Computed values

crystal & symmetry & case & functional & result \\
\hline
Sn$_3$Ge$_8$Pb & P3m1 & (11$\bar{2}$0) biaxial strain, ε$_∥$ = -2.25%, ε$_⊥$ = 0 & r2SCAN meta-GGA & lowest Γ-point phonon frequency excluding acoustic modes (imaginary reported as negative) 24.43 cm⁻¹ \\
BiIn$_2$Ni$_4$Ti$_4$Sb & I$\bar{4}$ & - & HSEsol & lowest Γ-point phonon frequency excluding acoustic modes (imaginary reported as negative) 94.29 cm⁻¹ \\
ZnNbSc$_2$ & P4/mmm & using the Sc$_2$ZrZn cell parameters & r2SCAN meta-GGA & lowest Γ-point phonon frequency excluding acoustic modes (imaginary reported as negative) 116.5 cm⁻¹ \\
Ag$_2$Sr$_2$PAs & P$\bar{6}$m2 & at p = 3 GPa & r2SCAN meta-GGA & lowest Γ-point phonon frequency excluding acoustic modes (imaginary reported as negative) 64.61 cm⁻¹ \\
Co$_3$TaTi$_4$ & P4/mmm & uniaxial [110] strain of +1.6%, laterally clamped & PET-OMat-S (machine-learned potential) & lowest Γ-point phonon frequency excluding acoustic modes (imaginary reported as negative) 62.70 cm⁻¹ \\
CuGdO$_2$ & P6$_3$/mmc & (0001) biaxial strain, ε$_∥$ = -3%, ε$_⊥$ = 0 & r2SCAN meta-GGA & lowest Γ-point phonon frequency excluding acoustic modes (imaginary reported as negative) 17.65 cm⁻¹ \\
GaAg$_2$BO$_4$ & I$\bar{4}$ & - & MACE-MPA-0+D3(BJ) (machine-learned potential) & lowest Γ-point phonon frequency excluding acoustic modes (imaginary reported as negative) 64.65 cm⁻¹ \\
AuAg$_2$RbS$_2$ & C2/m & +0.8% (010) biaxial strain & r2SCAN meta-GGA & lowest Γ-point phonon frequency excluding acoustic modes (imaginary reported as negative) 47.10 cm⁻¹; average high-frequency dielectric constant 4.826; directionally averaged long-wavelength refractive index 2.197 \\
RhIn2 & P4/mmm & - & HSE06 hybrid DFT & lowest Γ-point phonon frequency excluding acoustic modes (imaginary reported as negative) 81.87 cm⁻¹ \\
Sn$_2$AuSb & R$\bar{3}$m & (0001) biaxial strain, ε$_∥$ = +3%, ε$_⊥$ = 0 & r2SCAN meta-GGA & lowest Γ-point phonon frequency excluding acoustic modes (imaginary reported as negative) 55.25 cm⁻¹ \\
stannite-type SnCdCu$_2$S$_4$ & - & at p = 1.5 GPa & DFT (PBEsol) & lowest Γ-point phonon frequency excluding acoustic modes (imaginary reported as negative) 56.55 cm⁻¹ \\
RbCl$_2$ & I4/mmm & - & DFT (PBEsol) & lowest Γ-point phonon frequency excluding acoustic modes (imaginary reported as negative) 22.69 cm⁻¹; average high-frequency dielectric constant 3.118; directionally averaged long-wavelength refractive index 1.766; refractive index difference n$_e$ − n$_o$ 0.705 \\